compound	symmetry	functional	remark	direct-transition absorption onset at α = 1 × 10⁴ cm⁻¹ [eV]	calculated E<sub>onset</sub> − E<sub>g</sub> [eV]	direct-transition absorption onset at α = 10 × 10⁴ cm⁻¹ [eV]	direct-transition absorption coefficient α(589 nm) [per μm]	η<sub>max</sub> of an ideal 0.5 μm thick solar cell (direct transitions only) [%]
HoErO2S	P3m1	r²SCAN shifted to the HSE06 gap	4f levels left out	4.80	0.66	5.59	0.00	0.0